{"compound": "MgCdTe₂", "space_group": "Cm", "method": "r2SCAN", "mean distance from Te to its 4 nearest neighbours [Å]": 2.818}
{"compound": "Cd₃Zn₂Te₅", "space_group": "Cm", "method": "HSE06", "mean distance from Te to its 4 nearest neighbours [Å]": 2.771}
{"compound": "AgInTe₂", "space_group": "P2₁", "method": "r2SCAN", "mean distance from Te to its 4 nearest neighbours [Å]": 2.814}
{"compound": "BeHg₄Se₃TeS", "space_group": "C2", "method": "r2SCAN", "mean distance from Te to its 4 nearest neighbours [Å]": 2.736, "mean distance from S to its 4 nearest neighbours [Å]": 2.494}
{"compound": "AgCdGaTeSe₂", "space_group": "Cc", "method": "HSE06", "mean distance from Te to its 4 nearest neighbours [Å]": 2.714, "mean distance from Se to its 4 nearest neighbours [Å]": 2.610}
{"compound": "Cs₂K₂Na₄TeSe₃", "space_group": "Pm", "method": "HSE06", "mean distance from Te to its 4 nearest neighbours [Å]": 3.081, "mean distance from Se to its 4 nearest neighbours [Å]": 2.974}
{"compound": "Mg2Hg2TeSe3", "space_group": "Pm", "method": "r2SCAN", "mean distance from Te to its 4 nearest neighbours [Å]": 2.776, "mean distance from Se to its 4 nearest neighbours [Å]": 2.648}
{"compound": "Ag₂In₂TeS₃", "space_group": "C2", "method": "r2SCAN", "mean distance from Te to its 4 nearest neighbours [Å]": 2.781, "mean distance from S to its 4 nearest neighbours [Å]": 2.535}
{"compound": "Cu₄In₄Te₃SeS₄", "space_group": "P1", "method": "PBEsol", "mean distance from Te to its 4 nearest neighbours [Å]": 2.679}
{"compound": "MgCr₅Te₃Se₅", "space_group": "Cm", "method": "r2SCAN", "mean distance from Te to its 4 nearest neighbours [Å]": 2.806, "mean distance from Se to its 4 nearest neighbours [Å]": 2.567}
{"compound": "Mg₄SnTe₄Se", "space_group": "Cm", "method": "HSE06", "mean distance from Te to its 4 nearest neighbours [Å]": 2.843, "mean distance from Se to its 4 nearest neighbours [Å]": 2.745}
{"compound": "Ag4Hg2Ge2TeS3Se4", "space_group": "P1", "method": "PBEsol", "mean distance from Te to its 4 nearest neighbours [Å]": 2.694}
{"compound": "BeMg₂Te₂Se", "space_group": "Cm", "method": "HSE06", "mean distance from Te to its 4 nearest neighbours [Å]": 2.668}
{"compound": "Cd₄SeTe₂S", "space_group": "Pm", "method": "r2SCAN", "mean distance from Te to its 4 nearest neighbours [Å]": 2.800, "mean distance from S to its 4 nearest neighbours [Å]": 2.612}
{"compound": "Cu₄Cd₂Si₂Te₅S₃", "space_group": "P1", "method": "HSE06", "mean distance from Te to its 4 nearest neighbours [Å]": 2.632}
{"compound": "Cd₂Zn₄S₂Te₃Se", "space_group": "C2", "method": "HSE06", "mean distance from Te to its 4 nearest neighbours [Å]": 2.739, "mean distance from Se to its 4 nearest neighbours [Å]": 2.608}
{"compound": "Ag₂In₂Te₃S", "space_group": "C2", "method": "r2SCAN", "mean distance from Te to its 4 nearest neighbours [Å]": 2.808, "mean distance from S to its 4 nearest neighbours [Å]": 2.536}
{"compound": "Mg₂Cd₂Te₃S", "space_group": "Cm", "method": "r2SCAN", "mean distance from Te to its 4 nearest neighbours [Å]": 2.804, "mean distance from S to its 4 nearest neighbours [Å]": 2.556}
{"compound": "Cd₂Hg₄Zn₆Te₉Se₃", "space_group": "Fmm2", "method": "r2SCAN", "mean distance from Te to its 4 nearest neighbours [Å]": 2.751}
{"compound": "Cd₂Zn₂TeS₃", "space_group": "Cm", "method": "PBEsol", "mean distance from Te to its 4 nearest neighbours [Å]": 2.662, "mean distance from S to its 4 nearest neighbours [Å]": 2.455}
{"compound": "Mg₆Se₄TeS", "space_group": "Cm", "method": "r2SCAN", "mean distance from Te to its 4 nearest neighbours [Å]": 2.733, "mean distance from S to its 4 nearest neighbours [Å]": 2.486}
{"compound": "MgAg2SiTeS3", "space_group": "Cm", "method": "r2SCAN", "mean distance from Te to its 4 nearest neighbours [Å]": 2.731, "mean distance from S to its 4 nearest neighbours [Å]": 2.436}
{"compound": "Ir8Te9S3", "space_group": "P1", "method": "PBEsol", "mean distance from Te to its 4 nearest neighbours [Å]": 2.638}
{"compound": "Cd₄Hg₄Se₂TeS₅", "space_group": "Cm", "method": "r2SCAN", "mean distance from Te to its 4 nearest neighbours [Å]": 2.786, "mean distance from S to its 4 nearest neighbours [Å]": 2.580}